DFT results

Formula & Symmetry & Case & Method & Remark & Result & expt. \\
\hline
MgZnSiO4 & C2/m, monoclinic & - & DFT-r2SCAN & - & average distance from Si to its 4 nearest neighbors 1.648 Å & - \\
BeZnO2 & P3m1, trigonal & neutral missing Zn atom, supercell of 36 atoms & DFT (LDA) & doubtful: the moment doesn't fit the electron count, so bands are partly filled on this k-mesh & net spin magnetic moment per cell 1.202 μ_B; largest single-site spin moment (m_max) 0.196 μ_B & - \\
defect chalcopyrite CdGa2Te4 & - & - & MS2 & - & enthalpy of formation -0.36 eV per atom & - \\
TiSi & - & (010)-oriented slab, ≈10 Å thick, Ti → Zr substitution at the outermost Ti sites & DFT-PBE & - & work function 3.23 eV & - \\
YLuTa2O8 & P2, monoclinic & - & DFT (LDA) & doubtful: it includes the strain energy of another functional's geometry & mixing energy relative to YTaO4 and LuTaO4 in the P2/c structure -0.521 meV/atom & - \\
Chevrel-phase Mo6SnS8 & - & neutral missing S atom (3-fold site), supercell of 30 atoms & DFT-r2SCAN & doubtful: the average over energy may be far from the value at the Fermi level itself, and can even change the other way & average DOS within approximately ±0.4 eV of the Fermi level 0.471 states/eV per atom & - \\
BiSb3Te6 & P1, triclinic & neutral missing Te atom (site 5 of 6), 30-atom supercell, referenced to the pure elements & PET-OMAD-S+D3(BJ) (machine-learned potential) & - & formation enthalpy 1.54 eV & - \\
WSeTe & P63mc, hexagonal & nanosheet, number of layers: 1 & HSE06@PBE & - & calculated smallest valence-to-conduction band gap at the same k-point 1.717 eV & - \\
ordered Zr0.25Ti0.75O2 & Cm, monoclinic & neutral H in an interstitial position, supercell of 36 atoms & mBJ & - & calculated widest gap in the density of states around EF 3.452 eV; calculated energy gap between occupied and unoccupied states 0.000 eV & - \\
Ga4AlB3N4As4 & P3m1, trigonal & - & WC & doubtful: it includes the strain energy of another functional's geometry & enthalpy of formation -0.32 eV per atom & - \\
Hg & Im-3m & (001) surface, 9.4 Å film & DFT-PBE & - & ionization potential (IP) 5.14 eV & - \\
In3Ga3P3Sb2As & Cm, monoclinic & - & DFT-PBEsol & - & calculated electronic band gap 0.00 eV & - \\
SnPtS4 & - & nanosheet & HSE06@PBE & - & electron affinity 4.54 eV & - \\
ordered In0.5Ga0.5Se & - & nanosheet & PBE0@PBE & doubtful & ionization potential (IP) 6.78 eV & - \\
tetragonal WO3 & P4/ncc & N substituting for O (next to 1 W), 4.17% N & DFT-r2SCAN & - & net spin magnetic moment per cell 1 μ_B & - \\
ordered Ta0.5Nb0.5Al3 & P4/mmm, tetragonal & Zn at the Al position (next to 8 Al and 4 Ta), with 4.17% zinc & DFT-PBE & - & cell parameter a 3.854 Å; lattice constant c 8.615 Å; average distance from the dopant site to its 12 nearest neighbors 2.827 Å; relative variation of the volume per atom -0.019 % & - \\
Sc5Al2N7 & C2/m, monoclinic & neutral missing N atom (site 2 of 4), 42-atom supercell, referenced to the pure elements & vdW-DF-cx & doubtful: it includes the strain energy of another functional's geometry & formation enthalpy 4.08 eV & - \\
CoNi3Si2 & P21/m, monoclinic & (010) surface plane, 3.7 Å thick film & DFT-PBEsol & - & surface energy 2.38 J m⁻² & - \\
SrB6 & Pm-3m, cubic & (311) surface plane, 3.8 Å thick film & PBEsol+D3 & doubtful: it includes the strain energy of another functional's geometry & surface energy 2.44 J m⁻² & - \\
FeNiP4 & P2/m, monoclinic & - & DFT-PBEsol & - & shortest interatomic distance d_min 2.190 Å & - \\
Bi3Se4 & - & S at the Se position (3-fold site) in a sheet, on 1 of 16 sublattice sites & DFT (LDA) & - & cell parameter a 4.227 Å; out-of-plane distance between the outermost atoms 9.933 Å; average distance from the dopant site to its 3 nearest neighbors 2.700 Å; change in the in-plane area per atom -0.372 % & - \\
Mg3P2 & Pn-3m, cubic & (111) surface plane, 3.5 Å thick film & PBE+D3 & doubtful: it includes the strain energy of another functional's geometry & surface energy 0.80 J m⁻² & - \\
ordered SnS1.5Se0.5 & Imm2, orthorhombic & - & DFT-PBEsol & - & calculated widest gap in the density of states around EF 0.581 eV; calculated energy gap between occupied and unoccupied states 0.581 eV & - \\
PdNiInSb & Pmn21, orthorhombic & (100) surface plane, 3.6 Å thick film & DFT-r2SCAN & - & work function 4.36 eV & - \\
MgSnS2 & P4/mmm, tetragonal & (110) surface plane, 11.2 Å thick film & DFT-PBEsol & doubtful: it includes the strain energy of another functional's geometry & surface energy 0.23 J m⁻² & - \\
rock-salt NbC & Fm-3m & (110) surface, 9.4 Å film & DFT-PBE & doubtful: it includes the strain energy of another functional's geometry & surface energy 2.96 J m⁻² & NbC (Fm-3m): mean surface energy 2.35 J/m² \\
chalcopyrite CuInSe2 & I-42d, tetragonal & neutral Cu-on-In antisite, supercell of 32 atoms & DFT-PBEsol & - & average nearest-neighbor outward relaxation at the defect site -0.194 Å; maximum atomic displacement in the host lattice 0.200 Å & - \\
AlIn2GaAs4 & P-42m, tetragonal & Fe at the In position, on 1 of 8 sublattice sites & DFT-PBEsol & doubtful: the moment doesn't fit the electron count, so bands are partly filled on this k-mesh & net spin magnetic moment per cell 3.963 μ_B; largest single-site spin moment (m_max) 2.995 μ_B & - \\
MoPt2-type VNi2 & - & (010) surface plane, 8.8 Å thick film & DFT-PBEsol & - & average DOS within approximately ±0.2 eV of the Fermi level 1.263 states/eV per atom & - \\
Li2SbNbO6 & Amm2, orthorhombic & (010) surface plane, 13.3 Å thick film & DFT-PBEsol & - & ⟨dNN⟩ 1.891 Å; separation of the film's two opposite outermost atomic planes 12.69 Å; shortest interatomic distance d_min 1.771 Å & - \\
LaGaSc2O6 & R3, rhombohedral & neutral missing Sc atom (site 1 of 2), supercell of 40 atoms & DFT-r2SCAN & - & net spin magnetic moment per cell 3 μ_B; largest single-site spin moment (m_max) 0.393 μ_B & - \\
D022 NbAl3 & I4/mmm, tetragonal & (100) surface plane, 5.7 Å thick film & DFT-PBEsol & - & ⟨dNN⟩ 2.696 Å; separation of the film's two opposite outermost atomic planes 3.867 Å; shortest interatomic distance d_min 2.668 Å & - \\